Calculated properties

Q: What does r2SCAN+rVV10 give for W(110) + 3.5 H/nm² (adsorbed on the bare surface) (periodic surface cell, 0.85 nm² in area) (remark: from a provisional projection)?
A: The mean H-W ICOHP for added hydrogen bonded to 3 W is -1.68 eV and the mean H-W bond order (ICOBI) for added H bonded to 3 W is 0.22.